When the Si atom jump along Si(0)–Si(2+)–O (entry 4, d(Si–Si) = 2.37 Å, θ(Si–O–Si) = 126°) in Si(001)/SiO2 interface model A at a strain of +0.6% is calculated with PET-MAD (a learned potential), the formation energy relative to the atom in crystalline Si is 4.25 eV and the migration barrier is 0.0759 eV.
When the Ru (10-14) GB (form II) with C_Ru at the tight site is calculated with PET-MAD (a learned potential), the segregation energy per defect is -0.852 eV, the boundary energy is 1.10 J/m² and the excess volume is 0.332 Å.
When FH2Si–Cl bond insertion by CH(NH2) is calculated with CCSD(T) at the basis limit, the binding energy of the complex is 3.47 kJ/mol, the insertion barrier is -45.08 kJ/mol and the reaction energy is -112.79 kJ/mol.
We ran r²SCAN on a-Ti0.50(Si,Ge)0.50/Si0.5Ge0.5 interface model 3 with In_Ge in plane 4 (site 3, first shell of 3 Ge and 1 Si) and found that its volume added by the dopant is 0.276 Å³, its energy left once the dopant is taken out is 0.0022 eV and its volume change left once the dopant is taken out, in size is 0.53 Å³.
When substitutional Se on Si site 2 (4 Ti, 1 Ge and 3 Si neighbors) in the amorphous Ti0.50(Si,Ge)0.50 contact layer on Si0.5Ge0.5 (sample 24) is calculated with PET-MAD (a learned potential, unrelaxed), the segregation energy from the bulk is -1.26 eV.
We ran r²SCAN (VASP, relaxed) on the B-doped a-Ti0.33Si0.67/Si contact (sample 4, dopant on Si site 13 in the film, coordination 5 Ti + 4 Si) and found that its segregation energy from the bulk is -0.478 eV, its shift of the electron barrier is -0.0297 eV and its volume added by the dopant is -3.73 Å³.
We ran PET-MAD (a learned potential) on a Σ9(221) boundary in copper with carbon in interstices 1 and 2 and the host atoms at the spacious and tightly packed sites replaced by carbon and sulfur respectively and found that its segregation energy per defect is -0.708 eV, its boundary energy is -1.49 J/m² and its excess volume is 1.84 Å.
We ran r²SCAN (VASP, relaxed, spin orbit: False) on the Sb-doped a-Ti0.33Si0.67/Si contact (sample 3, dopant on Si site 2 in the film, coordination 3 Ti + 2 Si) and found that its segregation energy from the bulk is -1.40 eV, its shift of the electron barrier is -0.123 eV and its volume added by the dopant is 5.36 Å³.
We ran PET-MAD (a learned potential) on O2 on O/Pt(111) (3/8 ML O*, adjacent to the pair) and found that its O2 dissociation barrier is 0.00 eV and its O2 dissociative adsorption energy is -1.88 eV.
We ran r²SCAN (our DFT code, on a learned potential's structure) on a Σ27(552) Mo GB with one S_Mo at the large-volume site and another at the small-volume site and found that its specific resistance is 1.206 fΩ m².
We ran PET-MAD (a learned potential) on O hopping along O-Si⁴⁺-O at a Si(111)/SiO2 interface, model E (around 21: Si-O-Si 139° and 124°) at -1.5% strain with charge +1 and found that its energy change in the hop is -0.272 eV and its migration barrier is 0.377 eV.
We ran r²SCAN (CP2K, relaxed) on the Be diffusion jump via O-Ge-O, with Ge occupying the Si⁴⁺ site, in SiO2/Si(110) interface model B (around site 8, ∠Si-O-Si = 129° and 139°) and found that its energy change in the hop is 0.292 eV and its migration barrier is 1.30 eV.